Computed values

GGA-PBEsol predicts that a slab model of the (001) surface of Pb$_{2}$O$_{3}$ (dilead trioxide) (approximately 9 Å thick) has a lattice constant a of 6.040 angstrom, a lattice parameter b of 8.460 angstrom, an avg. NN distance r$_{NN}$ of 2.160 angstrom and a geometric thickness (center to center of the outermost atoms) of 7.506 angstrom. r²SCAN predicts that the (100) facet of Zr$_{2}$Sb (zirconium antimonide) in I4/mmm, No. 139 (film 6.1 angstroms in thickness) has a density of states N(E) averaged over approximately E$_{F}$ ± 0.2 eV of 1.315 states/eV per atom. r²SCAN gives AuIn8 in I4/mmm a ΔH$_{f}$ of -0.01 eV per atom. LDA predicts that a neutral vacancy on the Zn sublattice (site 2 of 5) in Zn$_{5}$Cd$_{2}$S$_{6}$Se in R3m, No. 160 (42-atom supercell, referenced to the pure elements) (remark: doubtful: it includes the strain energy of another functional's geometry) has a defect formation enthalpy ΔH$_{f}$ of 4.16 eV. GGA-PBEsol predicts that a neutral vacancy on the Sb sublattice (4-fold site) in Ca$_{2}$Pd$_{4}$ZnSb$_{3}$ (calcium palladium zinc antimonide) in P-4m2, No. 115 (periodic cell with 30 atoms) has a density of states N(E) averaged over approximately E$_{F}$ ± 0.4 eV of 0.511 states/eV per atom. MS0 predicts that a neutral H interstitial in TiTa2VSi8 in C2 (36-atom cell) has a density of states N(E) averaged over approximately E$_{F}$ ± 0.4 eV of 0.400 states/eV per atom. OFR2 predicts that W substituting for Si in TaSi2 in P3212 (1 in 18) has a density of states N(E) averaged over approximately E$_{F}$ ± 0.4 eV of 0.336 states/eV per atom. HSE gives the (11-20) facet of NaSmTe$_{2}$ (sodium samarium telluride) in R-3m, No. 166 (film 4.5 angstroms in thickness) (remark: doubtful) a calculated energy band gap of 1.01 eV.